DFT results

Si(001)-(2×1)-Cl surface with the in-plane lattice strained +3.0% from its unstrained value, reaction C (second layer) + Si (top layer) → C (top layer) + Si (second layer) (direct exchange between the top two layers; the two bonded atoms swap places directly, with no adatom or vacancy to help), lateral cell area of 2.51 nm² | transition-state theory on rev-vdW-DF2//r2SCAN+rVV10 (remark: not checked against measurements) | log10 of the rate constant of crossing the barrier in s⁻¹ (400 °C) -4.7 | log10 of the rate constant of crossing the barrier in s⁻¹ (600 °C) -0.6 | log10 of the rate constant of crossing the barrier in s⁻¹ (800 °C) 2.0 | log10 of the rate constant of crossing the barrier in s⁻¹ (1000 °C) 3.8